monolayer of SnSe isostructural with SnS, relaxed from an initially polar configuration at a biaxial strain of -4%
functional: HSE06 on r2SCAN+rVV10 geometries
remark: not checked against measurements
in-plane electric polarisation (P_2D): 247 pC/m
effective charge per metal atom averaged over the polar displacement: 5.3 e